Simulation summary

We ran r²SCAN with spin–orbit coupling on TiMn2Sb [Fm-3m, cubic] and found that its magnetization due to electron spin is 0.92 T.
We ran r2SCAN on ZnY4N3 [P63/mmc, hexagonal] and found that its avg. Im ε_inter for λ from 800 to 2500 nm is 19.
We ran r²SCAN+rVV10 on ordered LaI1.5Cl1.5 [P-6, hexagonal] and found that its cell volume per atom is 32 Å³/atom.
We ran r2SCAN on Rh5HfSc4 [P4/mmm, tetragonal] and found that its real part of the dielectric function at 633 nm is -4.4 and its imaginary part of the dielectric function at 633 nm is 11.